With optB88-vdW//rev-vdW-DF2, we obtain for the dehydrogenation of Hacac* to acac* and H* over Rh(100) (Hacac: acetylacetone (enol), acac: acetylacetonate) (remark: the same calculation in rev-vdW-DF2 missed its lab check) an activation energy from the adsorbed reactant of 0.93 eV and an ETS − E(gas-phase reactant) of -1.18 eV.
With r2SCAN+rVV10//rev-vdW-DF2, we obtain for the reaction Ir(CH2CHCHCH2)(Cp)* → Ir(CH2CHCHCH2)* + (Cp)* on Ir(211) precovered with 7.7 O per nm² (in-plane cell area 1.82 nm²) (remark: the same calculation in rev-vdW-DF2 missed its lab check on clean surfaces' barriers; the barrier may be too high, as the path starts above the reactants' lowest state; DFT didn't follow the whole path) an activation energy from the adsorbed reactant of 1.68 eV and an ETS − E(gas-phase reactant) of -1.36 eV.
With r2SCAN+rVV10//rev-vdW-DF2, we obtain for the N₂H₄* → NH₂NH* + H* step on the (101̄5) facet of Ru precovered with 1.2 DMPD per nm² (1.69 nm² cell, dmpd: 2,4-dimethylpentadienyl) (remark: the same calculation in rev-vdW-DF2 missed its lab check on clean surfaces' barriers) an activation energy from the adsorbed reactant of 0.61 eV and a reverse activation energy relative to the separately adsorbed products of 1.39 eV.
With RPBE//rev-vdW-DF2, we obtain for the reaction Mo(CH2CHCH2)Cp(CO)2* → Mo(CH2CHCH2)Cp(CO)* + CO* on Mo(321) precovered with 10.8 O per nm² (1.67 nm² cell) (remark: an adsorbed state may be short-lived; it may split as it lands; the barrier may be far too high, as the path may not begin at the reactant's lowest pose; the saddle has no imaginary mode on a rigid slab; the reactant is unbound in this method, so this means little) an activation energy from the adsorbed reactant of 3.25 eV.